orthorhombic K2S3Zr [Cmc21] by r2SCAN+rVV10 → ΔHf -1.72 eV/atom
monoclinic GeSe4SnSr [P21] by r2SCAN+rVV10 → ΔHf -0.92 eV/atom
tetragonal As2BaCu6 [P4/mmm] by r2SCAN → ΔHf -0.33 eV/atom
Cs2S2O5 [C2/c] by r2SCAN+rVV10 → ΔHf -1.68 eV/atom; vs expt.: Cs2S2O5 (phase not stated): formation enthalpy = -1521 kJ/mol (298 K)
LiNiSb [R-3m] by r2SCAN → ΔHf -0.42 eV/atom
tetragonal InReZr2 [P4/mmm] by r2SCAN → ΔHf -0.39 eV/atom
tetragonal GeLaORu [P4/nmm] by r2SCAN → ΔHf -1.84 eV/atom
tetragonal Au2Si2Th [I4/mmm] by r2SCAN → ΔHf -0.57 eV/atom
TiP-type AsHf [P63/mmc] by r2SCAN → ΔHf -1.15 eV/atom
potassium chlorate(V) phase II by r2SCAN → ΔHf -0.80 eV/atom; vs expt.: KClO3 (P21/m): formation enthalpy = -397.73 kJ/mol (298.15 K)
monoclinic titanium pyroarsenate [C2/c] by r2SCAN → ΔHf -1.89 eV/atom
orthorhombic B3Ca3LuO9 [Ama2] by r2SCAN → ΔHf -3.17 eV/atom